Simulation summary

According to r²SCAN+rVV10 on r²SCAN geometries, one impact of a neutral 50 eV Ar atom on H-passivated 2×1 Si(100) surface with each dimer atom capped by a single H (incident at 0° to the surface normal, trajectory 0.35 Å from H (height 1.4 Å above the top) and 0.28 Å from a top-level Si, 0 K slab) (remark: not checked against measurements; not converged with the k-mesh; one trajectory, not a mean) has a permanent energy change of the relaxed substrate and any sputtered or scattered species at rest, referenced to the unbombarded substrate and free projectile of 9.45 eV.
At the DFT (r2SCAN) level, one impact of a neutral 50 eV Ar atom on (-111)-oriented hydroxylated monoclinic HfO$_2$ with 2.3 terminal and 2.3 bridging OH per nm², after 4.6 per nm² of its OH were swapped for F (at normal incidence onto a 0 K slab, aimed 0.1 Å from the highest Hf, flight line 1.88 Å from F (height 0.6 Å above the top) and 0.10 Å from Hf (depth 0.4 Å below the top)) (remark: not checked against measurements; the pseudopotentials make the closest collision's repulsion too high; one trajectory, not a mean; too near zero to tell its sign) shows a permanent energy change of the relaxed substrate and any sputtered or scattered species at rest, referenced to the unbombarded substrate and free projectile of 0.01 eV.